crystal	system	functional	remark	result
α-cristobalite SiO2(101) with 4.9 single silanols per nm²	Si atom (in C2H8NSi; bonded to 2 H and N, and to O of the surface) of the adsorbed product of the step O-SiH(NMe2)2* → O-SiH2(NMe2)* + MeN=CH2 (earlier: SiH(NMe2)3 binds at O-H and loses NMe2 as HNMe2), coverage 0.61 per nm²	r²SCAN on r²SCAN+rVV10 geometries	the product may have lower forms	Bader charge of Si (ground state) 2.90 e; Bader charge of Si (with the core hole, counting its charge) 2.49 e; adsorbate's gain of Bader electrons with the core hole (which overstates the charge transfer) 0.23
H-terminated Si(111) (one H per top-layer Si atom)	surface Si atom (bonded to 3 Si, and to Si of the adsorbate; 0.1 Å above the adsorbate-free surface's top heavy atom) beside the adsorbed product of the step Si-H* + SiMe3(NMe2) → Si-SiMe3* + HNMe2, θ = 0.87 nm⁻²	r²SCAN on r²SCAN+rVV10 geometries	the product may have lower forms	Bader charge of Si (ground state) 0.00 e; Bader charge of Si (with the core hole, counting its charge) -1.53 e